Calculated properties

formula	case	method	remark	result
InGaZnO₄ (amorphous)	O atom (of a hydroxyl; neighbours In at 2.13 Å (which has 5 O), In at 2.19 Å (6 O); H at 0.979 Å; 0.98 Å from the defect) at interstitial H (charge +1; as a hydroxyl; nearest metals Zn at 2.3 Å, In at 2.5 Å, In at 2.6 Å, Ga at 2.8 Å and Zn at 3.0 Å)	r2SCAN with a full core hole	such values missed their lab check; a learned potential made the glass	shift in the O K-edge absorption threshold with respect to the same atom without the defect 1.73 eV; O K-edge XANES centroid shift (same atom, with defect minus without) 0.86 eV
a-SiO₂ with 4.1 OH/nm²	reaction O-H* + O-BCl2* → (O)2BCl* + HCl (later ligand exchange; following O-H* + BCl3 → O-BCl2* + HCl; the grafted B is bonded to one O and one OH of the surface), cell cross-section 1.45 nm² parallel to the surface	r2SCAN+rVV10	one patch of a glass that a learned potential made	transition-state interatomic distance of the H–Cl bond made in the reaction 1.90 Å; transition-state interatomic distance of the O–H bond broken in the reaction 1.03 Å; transition-state interatomic distance of the B–Cl bond broken in the reaction 2.44 Å; lower bound on ν‡ (imaginary mode, absolute value) 324 cm-1